{"formula": "FeMn2LiTe4", "sg": "I-42m", "xc": "r²SCAN+rVV10", "max. atomic moment [μ_B]": 4.29, "μ_0M_s [T]": 0.25, "energy by which FM order is favored over the best competing order [meV per magnetic atom]": -238}
{"formula": "Mo3PN4", "sg": "P-6m2", "xc": "r²SCAN+rVV10", "cell volume per atom [Å3/atom]": 11.1}
{"formula": "GaScO3", "sg": "P63/mmc", "case": "no spin", "xc": "DFT (r2SCAN)", "formation enthalpy [eV per atom]": -2.96}
{"formula": "MoSc2O5", "sg": "P4/m", "xc": "DFT (r2SCAN)", "net magnetization [μB per atom]": 0.00}